DFT results

## reaction Zr(cyclo[C(CH3)CHCCHCH])* → Zr* + cyclo[C(CH3)CHCCHCH]* on Al-terminated D023-ZrAl3(110)
harmonic transition-state theory on r2SCAN+rVV10//rev-vdW-DF2 results
remark: the same calculation in rev-vdW-DF2 missed its lab check on barriers
log10 k$_f$(200 °C) in s⁻¹: -12.1
log10 k$_f$(300 °C) in s⁻¹: -7.7
log10 k$_f$(400 °C) in s⁻¹: -4.5
log₁₀(k_−1/s⁻¹), reverse step, per site with θ = 1 for each reacting adsorbate, T = 300 °C: 6.6

## CH$_4$* → CH$_3$* + H* on Rh(211) precovered with 7.5 × 10¹⁴ CH$_3$ cm⁻², A = 1.07 nm²
harmonic transition-state theory on r2SCAN+rVV10//rev-vdW-DF2 results
remark: the same calculation in rev-vdW-DF2 missed its lab check on clean surfaces' barriers; the slab's lower magnetic state isn't used
log10 k$_f$(200 °C) in s⁻¹: -2.2
log10 k$_f$(300 °C) in s⁻¹: -0.2
log10 k$_f$(400 °C) in s⁻¹: 1.3
log₁₀(k_−1/s⁻¹), reverse step, per site with θ = 1 for each reacting adsorbate, T = 300 °C: 9.1
log10 of the reactive sticking probability at 300 °C, assuming no blocking by the layer: -11.6

## reaction AlH3(N(CH3)3)* → AlH2(N(CH3)3)* + H* on Al-terminated RuAl(100) precovered with 2.5 Me-amd per nm², 1.61 nm² cell, Me-amd: N,N'-dimethylacetamidinate
harmonic transition-state theory on rev-vdW-DF2 results
remark: this method missed its lab check on clean surfaces' barriers; may be too fast, as any rise to the separated fragments isn't counted
log10 k$_f$(200 °C) in s⁻¹: 5.1
log10 k$_f$(300 °C) in s⁻¹: 6.5
log10 k$_f$(400 °C) in s⁻¹: 7.5

## the reaction CH3OH* + O* → CH3O* + OH* on Mo(110) precovered with 10.7 O per nm², 1.12 nm² cell
harmonic transition-state theory on optB88-vdW//rev-vdW-DF2 results
remark: the same calculation in rev-vdW-DF2 missed its lab check on clean surfaces' barriers; the layer has a lower arrangement that the search missed; the layer rearranges into a higher form than its reference, and a lower one may exist
log10(k$_f$/s⁻¹) at 200 °C, per site at unit coverages: 7.0
log10(k$_f$/s⁻¹) at 300 °C, per site at unit coverages: 7.9
log10(k$_f$/s⁻¹) at 400 °C, per site at unit coverages: 8.6

## the reaction SiH3Cl* → SiH2Cl* + H* on Si-terminated MnP-type RhSi(011) (axes b < a < c) precovered with 4.4 PF3 per nm², 1.58 nm² cell
harmonic transition-state theory on r2SCAN+rVV10//rev-vdW-DF2 results
remark: the same calculation in rev-vdW-DF2 missed its lab check on clean surfaces' barriers; an adsorbed state may be short-lived
log10 k$_f$(200 °C) in s⁻¹: 11.5
log10 k$_f$(300 °C) in s⁻¹: 11.4
log10 k$_f$(400 °C) in s⁻¹: 11.3

## Ta(CH$_3$)$_3$Cl$_2$* → Ta(CH$_2$)(CH$_3$)$_2$Cl$_2$* + H* on Ta-precovered, Al-terminated Al$_3$Ta(110) (17.9 Ta/nm²), A = 1.4 nm²
harmonic transition-state theory on rev-vdW-DF2 results
remark: this method missed its lab check on clean surfaces' barriers; it may split as it lands; may be too fast, as any rise to the separated fragments isn't counted
log10 k$_f$(200 °C) in s⁻¹: 11.7
log10 k$_f$(300 °C) in s⁻¹: 12.0
log10 k$_f$(400 °C) in s⁻¹: 12.2

## reaction AlH(acac)* → AlH* + acac* on Al/Cu-terminated θ-CuAl2(101), acac: acetylacetonate
harmonic transition-state theory on rev-vdW-DF2 results
remark: this method missed its lab check on barriers
log10 k$_f$(200 °C) in s⁻¹: 1.3
log10 k$_f$(300 °C) in s⁻¹: 3.8
log10 k$_f$(400 °C) in s⁻¹: 5.5
log₁₀(k_−1/s⁻¹), reverse step, per site with θ = 1 for each reacting adsorbate, T = 300 °C: 8.2

## dissociation of adsorbed AlClI$_3$ into AlClI$_2$* and I* on Al-terminated NiAl(100)
harmonic transition-state theory on RPBE//rev-vdW-DF2 results
remark: an adsorbate has partly split
log10 k$_f$(200 °C) in s⁻¹: 12.0
log10 k$_f$(300 °C) in s⁻¹: 12.1
log10 k$_f$(400 °C) in s⁻¹: 12.1